DFT-r2SCAN run on RhPtAgSn (space group F-43m) finished: volume-specific absorption cross-section σ_abs/V of a small sphere in H₂O (400–700 nm) = 20 μm²/μm³, volume-specific absorption cross-section σ_abs/V of a small sphere in H₂O (700–1350 nm) = 7.2 μm²/μm³
DFT-r2SCAN run on Li7Ge2 (space group Cmmm) finished: volume-specific absorption cross-section σ_abs/V of a small sphere in H₂O (400–700 nm) = 15 μm²/μm³, volume-specific absorption cross-section σ_abs/V of a small sphere in H₂O (700–1350 nm) = 4.6 μm²/μm³
DFT-r2SCAN run on Au7Zn2Ga2 (space group Imm2) finished: volume-specific absorption cross-section σ_abs/V of a small sphere in H₂O (400–700 nm) = 17 μm²/μm³, volume-specific absorption cross-section σ_abs/V of a small sphere in H₂O (700–1350 nm) = 2.5 μm²/μm³
r2SCAN+rVV10 run on NiPdNbTe3 (space group P21/m) finished: volume-specific absorption cross-section σ_abs/V of a small sphere in H₂O (400–700 nm) = 13 μm²/μm³, volume-specific absorption cross-section σ_abs/V of a small sphere in H₂O (700–1350 nm) = 4.8 μm²/μm³